DFT results

Calculations on the aqueous cleavage of the Si-Cl bond of Si(OSiH3)3-Cl (a cluster model of SiO2 with leftover Cl) by acid hydrolysis with H3O⁺ (3 added explicit waters, c(etchant) = 1 mol/L, along the associative path) with r2SCAN-D4/SMD//B3LYP-D4 (remark: this method missed its lab check; the change with temperature is unreliable; probably too high, as the hydronium must stay beside the bond) yield a base-10 logarithm of the per-bond Eyring rate in s⁻¹ at 80 °C and an etchant concentration of 1 mol L⁻¹ of -0.7 and a base-10 logarithm of the per-bond Eyring rate in s⁻¹ at 160 °C and an etchant concentration of 1 mol L⁻¹ of -0.3.

With r2SCAN-D4/SMD//B3LYP-D4, we obtain for the reaction in which HCl cleaves the Zr–N bond of ZrF3-NHZr(OH)3, a model fragment of an oxidised zirconium nitride surface, in an aqueous medium (1 M pre-complexed etchant, +3 explicit H2O, new metal-ligand bond forms first) (remark: this method missed its lab check; the change with temperature is unreliable; the metal has fewer neighbors than in many solids, so may react far more easily than its film; the metal may hold too few waters; ωB97M-V's barriers on metals are below measured ones; forms with a further bridge, which can be much lower, were left out) a lg(k/s⁻¹) per bond from Eyring theory at 80 °C and c(preassociated etchant) = 1 mol/L of 4.0.

Calculations on the reaction of the TiO2 model cluster Ti(OH)3-OTi(OH)3 with HF2⁻ and NH4⁺ in water that breaks the Ti–O bond (1 M pre-complexed etchant, +3 explicit H2O, new metal-ligand bond forms first) with r2SCAN-D4/SMD//B3LYP-D4 (remark: this method missed its lab check; the change with temperature is unreliable; the metal has fewer neighbors than in many solids, so may react far more easily than its film; the metal may hold too few waters; ωB97M-V's barriers on metals are below measured ones; forms with a further bridge, which can be much lower, were left out) yield a lg(k/s⁻¹) per bond from Eyring theory at 80 °C and c(preassociated etchant) = 1 mol/L of 5.7.

Calculations on Si nitride Si-N bond cleavage by F⁻ (Si(OH)3-NH2 cluster, water as solvent) (2 added explicit waters, c(etchant) = 1 mol/L, along the associative path) with r2SCAN-D4/SMD//B3LYP-D4 (remark: this method missed its lab check; the change with temperature is unreliable; ωB97M-V's Si-N barriers are far below those from measured etch rates) yield a base-10 logarithm of the per-bond Eyring rate in s⁻¹ at 80 °C and an etchant concentration of 1 mol L⁻¹ of 6.9.

With PBE0-D3(BJ)/SMD//B3LYP-D4, we obtain for aqueous acid attack by H3O⁺ on cluster-modeled SiO2 (Si(OSiH3)3-OH) with hydrolytic Si-O bond rupture (3 added explicit waters, c(etchant) = 1 mol/L, along the associative path) (remark: this method missed its lab check; the change with temperature is unreliable; probably too high, as the hydronium must stay beside the bond) a base-10 logarithm of the per-bond Eyring rate in s⁻¹ at 80 °C and an etchant concentration of 1 mol L⁻¹ of -0.7 and a base-10 logarithm of the per-bond Eyring rate in s⁻¹ at 160 °C and an etchant concentration of 1 mol L⁻¹ of 0.1.

Calculations on aqueous-phase rupture of the Si–Ge linkage in SiH2(GeH3)-GeH3, a cluster mimicking SiGe, by a pair of HF molecules (3 extra explicit H2O, [preassociated etchant] = 1 M, direct route, no adduct) with LC-ωPBE-D3(BJ)/SMD//B3LYP-D4 (remark: this method missed its lab check; the change with temperature is unreliable; ωB97M-V's barriers for Ge and SiGe are far above those from measured etch rates) yield a lg(k/s⁻¹) per bond from Eyring theory at 80 °C and c(preassociated etchant) = 1 mol/L of -6.8.

Calculations on the splitting of the Si–N linkage of Si(NHSiH3)(OSiH3)(OH)-NHSiH3 (a molecular model of silicon oxynitride) by a molecule of H3PO4 in aqueous media (3 added explicit waters, c(etchant) = 1 mol/L, along the associative path) with PBE0-D3(BJ)/SMD//B3LYP-D4 (remark: this method missed its lab check; the change with temperature is unreliable; ωB97M-V's Si-N barriers are far below those from measured etch rates) yield a base-10 logarithm of the per-bond Eyring rate in s⁻¹ at 80 °C and an etchant concentration of 1 mol L⁻¹ of 4.2 and a base-10 logarithm of the per-bond Eyring rate in s⁻¹ at 160 °C and an etchant concentration of 1 mol L⁻¹ of 3.6.

With r2SCAN-D4/SMD//B3LYP-D4, we obtain for the aqueous Si(NHSiH3)2(OH)-OSiH3 + HF + H3O⁺ reaction (Si–O cleavage, silicon oxynitride cluster model) (explicit solvation by 3 extra waters, 1 molar etchant in preassociated form, associative channel) (remark: this method missed its lab check; the change with temperature is unreliable) a lg(k/s⁻¹) per bond from Eyring theory at 80 °C and c(preassociated etchant) = 1 mol/L of 6.6.

With PBE0-D3(BJ)/SMD//B3LYP-D4, we obtain for F⁻ attack on SiHF2-H in water with cleavage of the Si–H bond (3 added explicit waters, c(etchant) = 1 mol/L, along the associative path) (remark: this method missed its lab check; the change with temperature is unreliable) a base-10 logarithm of the per-bond Eyring rate in s⁻¹ at 80 °C and an etchant concentration of 1 mol L⁻¹ of -0.1.

Calculations on the aqueous cleavage of the Si-O bond of Si(OH)2-O in the ring Si(OH)2O(SiH2O) (a cluster model of strained SiO2) by acid hydrolysis with H3O⁺ (3 further explicit waters, etchant at 1 mol/L, associative path) with DLPNO-CCSD(T)/CBS//B3LYP-D4 plus ωB97M-V/SMD solvation (remark: this method missed its lab check; the change with temperature is unreliable; probably too high, as the hydronium must stay beside the bond) yield a base-10 logarithm of the per-bond Eyring rate in s⁻¹ at 80 °C and an etchant concentration of 1 mol L⁻¹ of 3.1 and a base-10 logarithm of the per-bond Eyring rate in s⁻¹ at 160 °C and an etchant concentration of 1 mol L⁻¹ of 2.9.

With PBE0-D3(BJ)/SMD//B3LYP-D4, we obtain for the aqueous oxidation of the Si-Ge bond of Si(OH)3-GeH3 (a cluster model of SiGe) by HO2⁻ (3 further explicit waters, etchant at 1 mol/L, multistep oxidation) (remark: this method missed its lab check; the change with temperature is unreliable; ωB97M-V's barriers for Ge and SiGe are far above those from measured etch rates) a base-10 logarithm of the per-bond Eyring rate in s⁻¹ at 80 °C and an etchant concentration of 1 mol L⁻¹ of 5.9.

Calculations on Si–O bond cleavage in SiH2(OSiH3)–OSiH3 (HSQ cluster model) by H3PO4 in aqueous solution (3 added explicit waters, c(etchant) = 1 mol/L, along the associative path) with PBE0-D3(BJ)/SMD//B3LYP-D4 (remark: this method missed its lab check; the change with temperature is unreliable) yield a base-10 logarithm of the per-bond Eyring rate in s⁻¹ at 80 °C and an etchant concentration of 1 mol L⁻¹ of 1.7 and a base-10 logarithm of the per-bond Eyring rate in s⁻¹ at 160 °C and an etchant concentration of 1 mol L⁻¹ of 1.8.